Calculated properties

rev-vdW-DF2//r2SCAN+rVV10 predicts that the reaction Zr(HCOO)3* + F* → Zr vacancy + ZrF(HCOO)3(g) at a top Zr atom (originally bonded to 6 F) on (-111) face of β-ZrF4 (1.80 nm² surface cell) (remark: not checked against measurements) has an energy cost of releasing the etch product from the surface into the gas phase of 2.47 eV.